Compound	Space group	System	Method	Remark	Surface energy [J/m2]
monoclinic Cu2HgSnSeS3	Cm	(110) slab	DFT-r2SCAN	-	0.40
RbSr<sub>3</sub>Cu<sub>11</sub>FeO<sub>16</sub>	#8	(20-3)-oriented surface	DFT-r2SCAN	may be polar	0.68
Sb7P	R3m	(0001) surface	r²SCAN+D4	-	0.24
tetragonal Ba10CuB5N12	P4_2/m, #84	(102) surface	DFT-r2SCAN	may be polar	0.75
TlV3S6	Cm	(20-1) surface	DFT-r2SCAN	-	0.29
HgIn14Ge6S28	P-1	(010) surface	DFT-r2SCAN	-	0.32
SbO(PO<sub>4</sub>)	#15	(110)-oriented surface	DFT-r2SCAN	-	1.02
Ba4Sr4Ca4H5F19	C2	(101) surface	DFT-r2SCAN	-	0.61
Sc<sub>2</sub>SbAs	#129	(001)-oriented surface	DFT-r2SCAN	-	0.44
Ca<sub>6</sub>Sc<sub>15</sub>Th<sub>2</sub>HfO<sub>32</sub>	#6	(10-1)-oriented surface	DFT-r2SCAN	-	1.30
ZnTiN2	Pm	(001) surface	r²SCAN+rVV10	may be polar	1.95
cubic boron arsenide	#216	(311)-oriented surface	DFT-r2SCAN	may be polar	1.94